First-principles data

RaCoO3 (P63/mmc); DFT-HSE06; calculated minimum direct band gap: 2.79 eV; calculated E_gap with SO coupling: 2.66 eV
lithium scandium protactinium sulfide LiScPaS₄ (Imma); DFT-HSE06; calculated minimum direct band gap: 1.39 eV
thallium neptunium fluoride Tl₂NpF₆ (Cmcm); DFT-r2SCAN; calculated minimum direct band gap: 1.59 eV; calculated E_gap with SO coupling: 1.35 eV
Cs₂ZnC₂O₆ (R3̄m); DFT-HSE06; calculated minimum direct band gap: 5.24 eV; calculated E_gap with SO coupling: 5.24 eV